* Fe4Co3Ni (P4/mmm), P4/mmm order with 50% unlike pairs: PET-OMat-S (machine-learned potential) energy difference ΔE with respect to the Im-3m ordered configuration -0.938 meV per atom
* Al4RhRu3 (P4/mmm), ordering with P4/mmm symmetry, 50% of pairs unlike: rVV10 energy difference ΔE with respect to the Im-3m ordered configuration -3.355 meV per atom